DFT results

optB88-vdW gives Hf3SnO8 in #215 a volume of 11 Å3/atom.

MACE-MPA-0 (machine-learned potential) gives ScGaGeSiO7 in P1 (-2% biaxial strain in the (001) plane) a strain energy of 6.770 meV per atom and an average in-plane stress (tensile positive) of -4.708 GPa.

r²SCAN gives ordered Mg0.2Zn0.8O in #12 (-1% biaxial strain parallel to (001)) a low-frequency dielectric constant of 20.

GGA-PBE gives ZrHf2O6 in #21 an E_f of -3.3 eV/atom.

GGA-PBEsol predicts that ordered Si0.5Ge0.5 in #156 has an E_f of 0.0 eV/atom.

GGA-PBE predicts that L12 Mg3Sn has a bulk elastic modulus of 43 GPa.

PBEsol+D3(BJ) gives a free-standing 2D crystal of Sb2O3 an electron affinity χ of 2.2 eV.

Experiment gives AlAs (cubic, F-43m) a density of 3.76 g/cm³ (300 K). GGA-PBEsol gives wurtzite AlAs in P63mc a density of 3.695 g/cc, a mean nearest-neighbour (NN) spacing of 2.457 angstrom, an a-axis lattice constant of 4.007 angstrom, a c lattice constant of 6.587 angstrom and a ⟨d⟩ from the As site to its 4 NNs of 2.459 angstrom.

Experiment gives SiC (3C, F-43m) a Debye temperature of 1200 K (quoted as acoustic-phonon Debye temperature, approximate). r²SCAN predicts that SiC in #12 has a Debye temperature (elastic) of 1096 K.

r²SCAN gives ordered Hf0.25Zr0.5Ti0.25O2 in #38 an a-axis lattice constant of 3.547 angstrom, a length of lattice vector b of 7.070 angstrom, a c lattice constant of 10.45 angstrom, a density of 6.800 g/cc and a mean nearest-neighbour (NN) spacing of 2.000 angstrom.

GGA-PBE gives Al7PAs6 in #44 (-1% biaxial strain parallel to (001)) an a-axis lattice constant of 3.995 angstrom, a length of lattice vector b of 27.95 angstrom, a c lattice constant of 5.752 angstrom, a density of 3.462 g/cc, a mean nearest-neighbour (NN) spacing of 2.448 angstrom and a minimum first-shell coordination distance d_min of As of 2.466 angstrom.

GGA-PBEsol predicts that Hg2SSe in P3m1 (remark: doubtful) has a volume of 27 Å3/atom.

r²SCAN+rVV10 gives Cu2NiAl in Fm-3m a density of electronic states g(E) within roughly 0.2 eV on either side of the Fermi level of 0.392 states/eV per atom and a mean Fermi speed of 8.248 10⁵ m/s.

HSE06@PBE predicts that ordered Ge1.5Si1.5N4 in #174 (+1.5% biaxial strain parallel to (0001)) has a calculated minimum direct energy gap of 4.405 eV.

PET-OMat-S (machine-learned potential) gives CaNiCl5 in #15 (remark: without LO-TO splitting) a top zone-centre optical mode of 340 cm⁻¹.

GGA-PBE predicts that AuCu3OS in #160 (keeping the AgCu3OS lattice) has a G_VRH of 12.19 GPa, an isotropic Young's modulus in the Voigt–Reuss–Hill (VRH) scheme of 34.11 GPa, a C11 of 67.16 GPa, a C12 of 40.36 GPa, a C13 of 65.32 GPa and a C33 of 101.8 GPa.